gas-phase dissociative electron attachment e⁻ + ScH(OiPr)2 → Sc(OiPr)2 + H⁻
functional: r2SCAN-D4//ωB97X-D3(BJ)
remark: not checked against measurements
thermochemical threshold energy at 0 K: 2.26 eV

the gas-phase dissociative electron attachment e⁻ + SbCl2(NHtBu) → SbCl2⁻ + NHtBu
functional: PBE0-D3(BJ)//ωB97X-D3(BJ)
remark: not checked against measurements; a ground state's spin is unsure
thermochemical threshold energy at 0 K: 0.83 eV

gas-phase ion-pair formation e⁻ + SnMe3(NMe2) → SnMe3⁻ + NMe2⁺ (rearranged) + e⁻
functional: PBE0-D3(BJ)//ωB97X-D3(BJ)
remark: not checked against measurements
thermochemical threshold energy at 0 K: 6.98 eV

gas-phase dissociative ionization e⁻ + NiF(iPr-amd) → Ni(iPr-amd) + F⁺ + 2 e⁻, iPr-amd: N,N'-diisopropylacetamidinato
functional: r2SCAN-D4//ωB97X-D3(BJ)
remark: not checked against measurements
thermochemical threshold energy at 0 K: 22.82 eV